| Crystal | Symmetry | Case | Method | Result |
|---|---|---|---|---|
| tetrapalladium sulfide | #114 | - | DFT (PBEsol) | near-Fermi-level density of states (DOS, window half-width ≈ 0.4 eV) 0.613 states/eV per atom |
| TiTlSn | #11 | - | PBEsol+DMFT | max. long-lived d moment (PM state) 0.177 μ_B; highest instantaneous on-site magnetic moment of the d electrons 1.677 μ_B; effective mass enhancement 1.172 |
| Ba5Mg | #12 | (100) slab, thickness t = 20.5 Å | r2SCAN meta-GGA | WF 2.37 eV |
| YbPt2B | #180 | (11-20) slab, thickness t = 6.2 Å | PET-OMat-S (machine-learned potential) | surface formation energy 1.55 J/m^2 |